First-principles data

r2SCAN predicts that orthorhombic BeHgZnS3 in Imm2, #44 (biaxial ε∥ = +1.5%, (100) plane) has a lowest q = 0 optical phonon frequency ν_opt (minus sign if imaginary) of 32.75 cm-1, an average high-frequency dielectric constant of 6.308 and a zero-frequency electronic refractive index (directional average) of 2.512.
HSE06 gives tetragonal Mg2Zr2Hg in I4/mmm, #139 a lowest q = 0 optical phonon frequency ν_opt (minus sign if imaginary) of 87.75 cm-1.
r2SCAN gives cubic Ba2FeH6 in Fm-3m, #225 a lowest q = 0 optical phonon frequency ν_opt (minus sign if imaginary) of 104.3 cm-1.
SevenNet-l3i5 (machine-learned potential) predicts that tetragonal Cu2PS4 in I-42m, #121 (+2.4% (001) biaxial strain, out-of-plane dimension fixed) has a lowest q = 0 optical phonon frequency ν_opt (minus sign if imaginary) of 68.49 cm-1.